First-principles data

| crystal | symmetry | system | functional | remark | result |
|---|---|---|---|---|---|
| orthorhombic TiGdO3 | - | point defect Va_O^0, under oxygen-rich conditions | DFT (r2SCAN) | - | energy of formation 6.48 eV |
| (11-1) monoclinic PdMnO4 surface | P21/c | - | the study of adsorption in HSE06 (starting from r²SCAN's structures) | - | E_ads of NH3 (HSE06) -1.95 eV |
| tetragonal CrPtSbO6 | P42nm | - | r²SCAN+U | - | B_0 236 GPa |
| monoclinic In3AgNa2 | Cm | - | r²SCAN+rVV10 | - | B_0 33 GPa |
| Co23B6 | Fm-3m | (111) surface | RPBE | - | O adsorption energy (RPBE) -0.27 eV; C adsorption energy (RPBE) 1.24 eV; DFT-RPBE ΔΔE_ads(C − O) 1.514 eV |
| orthorhombic Ba2RbSb5 | Cmc21 | - | r²SCAN+rVV10 | - | cell volume per atom 37.8 Å³ per atom |
| (11-20) hexagonal GaIrLi surface | P63/mmc | - | DFT (r2SCAN) | - | surface energy 1.31 J/m² |
| ThCr2Si2-type Co2SrSi2 | - | - | DFT (r2SCAN) | - | B_0 82 GPa |
| (110) cubic MoW surface | Fd-3m | - | DFT (r2SCAN) | - | surface energy 3.28 J/m² |
| Tl2CdCl8 | C2/m | - | r²SCAN+rVV10 | - | cell volume per atom 27.0 Å³ per atom |
| (130) orthorhombic GaTa3N surface | Cmcm | - | DFT (r2SCAN) | on (130), next to Ga and Ta | E_FS(H2 dissociation, adjacent fragments, r²SCAN) -1.16 eV |
| Sr6Ru3O14 | P3 | - | r²SCAN+rVV10 | - | ρ 5.04 g/cc; formation energy ΔE_cp relative to the most competing phases 111 meV atom⁻¹; atomization energy per atom 5.32 eV/atom |